At the LC-ωPBE-D3(BJ)/SMD//B3LYP-D4 level, the aqueous cleavage of the Ge-Sn bond of Ge(OH)3-SnH3 (a cluster model of GeSn) by OH⁻ (3 further explicit waters, etchant at 1 mol/L, associative path) (remark: this method missed its lab check; the change with temperature is unreliable) shows a decadic logarithm of the Eyring–Polanyi rate per bond in s⁻¹ at 80 °C with etchant at 1 mol dm⁻³ of -1.1.
At the r2SCAN level, shear displacement by [100] across the (001) plane in orthorhombic Ni2Si (Pnma) (between atomic planes 0.64 Å apart, axes b < a < c) shows a magnitude of the slip vector of 4.930 Å.
According to r2SCAN+rVV10//rev-vdW-DF2, CH3C on RhAl(110) with mixed Al/Rh termination (1.01 nm² cell) (remark: not checked against measurements) has an average formation energy per adsorbate with respect to CH4 and H2 gases, 1.0 adsorbates/nm² of 2.37 eV, an average formation energy per adsorbate with respect to CH4 and H2 gases, 2.0 adsorbates/nm² of 2.39 eV, an average formation energy per adsorbate with respect to CH4 and H2 gases, 4.0 adsorbates/nm² of 2.59 eV, an average formation energy per adsorbate with respect to CH4 and H2 gases, 4.9 adsorbates/nm² of 2.63 eV, an average formation energy per adsorbate with respect to CH4 and H2 gases, 5.9 adsorbates/nm² of 2.67 eV and an average formation energy per adsorbate with respect to CH4 and H2 gases, 6.9 adsorbates/nm² of 2.73 eV.
According to transition-state theory on optB88-vdW//r2SCAN+rVV10, the reaction O-[C4H12NSi]* + Hf(NMe2)4 → O-Hf(NMe2)3* + [C4H12NSi]NMe2 (Hf(NMe2)4 = tetrakis(dimethylamido)hafnium) at a full inhibitor layer of bis(dimethylamino)dimethylsilane (bound by SiMe2(NMe2)2 + H* → SiC4H12N* + C2H7N; 2.0 per nm²), less one molecule per cell, on beta-Si3N4 (0001) with 6.0 OH and 6.0 NH groups per nm² (1.50 nm² cell, gas at 10 Pa) (remark: not checked against measurements; a structure isn't fully relaxed; an upper limit; from a constrained structure, not a true saddle; the slab has a lower form; the true top may be higher; with estimated vibrations) has a log10 of the surface reaction rate constant relative to the adsorbed state, k in s⁻¹, T = 250 °C of -8.6.
According to r2SCAN ΔSCF on r2SCAN+rVV10 geometries, an O atom (in C11H20O2; bonded to H and C; donating an H bond to O) of reacted 2,2,6,6-tetramethyl-3,5-heptanedione (enol) (turned into C12H23O2 (with CH3 from the slab, on Si)) on am-SiO2 with a surface concentration of 4.1 Si-CH3 moieties per nm² (coverage 0.34 per nm²) (remark: its lab check passed, but had no case like this; one small patch, and a learned potential made the glass; other products may be lower) has an O 1s core-level binding energy (CLBE, from the surface's pre-adsorption vacuum level, aligned to one measured peak) of 537.32 eV, an O 1s CLS relative to the substrate component of -0.01 eV, an O 1s BE shift from the substrate line (initial-state part only) of -0.03 eV and a final-state term of ΔE_B(O 1s) relative to the substrate peak of 0.02 eV.
At the HISS level, interstitial Hf in monoclinic HfO2 (P21/c) (net spin 1 μB at charge +1 and 0 μB at charge 0, in a metastable form at charge +1) shows a mass-weighted atomic displacement between the relaxed +1 and 0 charge states of 3.28 amu^½ Å and a maximum atomic displacement between charge states +1 and 0 of 0.15 Å.
According to PBEsol ΔSCF on r2SCAN+rVV10 geometries, an N atom (in C6H18N3Si; bonded to 2 C and Si, and to Zn of the surface) of reacted SiH(NMe2)3 (split into C6H18N3Si (on O and Zn) and H (on Ga)) on clean surface of InGaZnO4 in the amorphous phase (coverage 0.86 per nm²) (remark: its lab check passed, but had no case like this; one small patch, and a learned potential made the glass; other products may be lower) has a N 1s core-level binding energy (CLBE, from the surface's pre-adsorption vacuum level, aligned to one measured peak) of 405.32 eV.
According to RPBE//rev-vdW-DF2, AlH* + * → Al* + H* on Rh(111), with * a surface site (remark: this method puts whole depositions too far uphill) has a Δ_rE for separately adsorbed species of -0.01 eV.